We ran DFT (r2SCAN) on PtSi (space group P213) and found that its electronic DOS in a window of about ±0.2 eV centered on the Fermi energy is 0.176 states/eV per atom.

When La3GaBr3 (space group Pm-3m) is calculated with WC, the electronic DOS in a window of about ±0.2 eV centered on the Fermi energy is 0.318 states/eV per atom.

We ran LAK on Al4O4SeTe (space group Cmmm, No. 65) and found that its electronic DOS in a window of about ±0.2 eV centered on the Fermi energy is 0.122 states/eV per atom.

When AgIn4 intermetallic (space group I4/mmm, No. 139) (in the CuIn4 lattice) is calculated with DFT (LDA), the electronic DOS in a window of about ±0.2 eV centered on the Fermi energy is 0.409 states/eV per atom.

We ran vdW-DF-C09 on Ge2SbGaTe5 (space group P3m1) (+1% biaxial strain in the (0001) plane) (remark: doubtful) and found that its electronic DOS in a window of about ±0.2 eV centered on the Fermi energy is 0.238 states/eV per atom.

When HfSnSe4 (hafnium tin selenide) (space group Cmmm, No. 65) is calculated with DFT-PBEsol, the electronic DOS in a window of about ±0.2 eV centered on the Fermi energy is 0.188 states/eV per atom.

We ran DFT-PBEsol on ZnZr2 intermetallic (space group I4/mmm, No. 139) and found that its electronic DOS in a window of about ±0.2 eV centered on the Fermi energy is 1.127 states/eV per atom and its mean Fermi velocity ⟨vF⟩ is 3.014 10⁵ m/s.

We ran WC on Rh3Ge (space group Pm-3m) and found that its electronic DOS in a window of about ±0.2 eV centered on the Fermi energy is 1.254 states/eV per atom and its mean Fermi velocity ⟨vF⟩ is 2.374 10⁵ m/s.